Simulation summary

- wurtzite zinc telluride (P6_3mc), (10-10) surface, 11.3 Å thick film: HSEsol ionization energy 5.80 eV; vs lab value: ZnTe (cubic): ionisation energy = 5.76 eV (298 K, photoelectric threshold)